According to r²SCAN on r²SCAN+rVV10 geometries, the adsorbed product of the step O-H* + Zr(NMe2)4 → O-Zr(NMe2)3* + HNMe2 on a-HfO₂ (6.7 OH/nm²) (surface coverage 0.84 nm⁻²) (remark: one small patch, and a learned potential made the glass; the product may have lower forms) has a shift of the vacuum level by the adsorbate (relative to the adsorbate-free surface) of 0.08 eV.

According to r²SCAN on r²SCAN+rVV10 geometries, reacted SiH3(NiPr2) (split into C6H16NSi (on Ga and N) and H (on Ga)) on bare GaN (101̄0) substrate (surface coverage 1.01 nm⁻²) (remark: other products may be lower) has a shift of the vacuum level by the adsorbate (relative to the adsorbate-free surface) of -1.16 eV.